MgLa4Ag2Zn (space group R-3m), on the lattice of MgSc4Ag2Zn
functional: DFT (r2SCAN)
density of states within about 0.2 eV of the Fermi level: 0.779 states/eV per atom
elastic constant C11: 204.0 GPa
elastic constant C12: 142.8 GPa
elastic constant C13: 99.60 GPa
elastic constant C33: 227.7 GPa
elastic constant C44: 11.19 GPa